First-principles data

Q: What does DFT (r2SCAN) give for Sn3Se3S in P21/m (remark: the crystal is unstable)?
A: The energy to give off solid Se is -0.05 eV per Se atom.

Q: What does DFT (r2SCAN) give for Cu3Ga3SiSe8 in P-4 (remark: the crystal is unstable)?
A: The energy to give off solid Se is 0.75 eV per Se atom.

Task: estimate the DFT (r2SCAN) result for Ag2MgSiSe3S in Cm (remark: the crystal is unstable).
Answer: energy to give off solid Se 0.11 eV per Se atom

Task: estimate the HSEsol result for ordered MgTe0.2Se0.8 in I-4m2 (remark: the crystal is unstable).
Answer: energy to give off solid Se 2.785 eV per Se atom

Task: estimate the HSEsol result for Cu2CdSnTeSe3 in Cm (remark: the crystal is unstable).
Answer: energy to give off solid Se 0.602 eV per Se atom

Q: What does r2SCAN+rVV10 give for TlYSe2 in R-3m?
A: The energy to give off solid Se is 1.90 eV per Se atom.

Task: estimate the DFT (r2SCAN) result for Cu4ZrSe4 in P2/m (remark: the crystal is unstable).
Answer: energy to give off solid Se -0.02 eV per Se atom

Q: What does r2SCAN+rVV10 give for thallium bismuth selenide in R-3m?
A: The energy to give off solid Se is 0.91 eV per Se atom.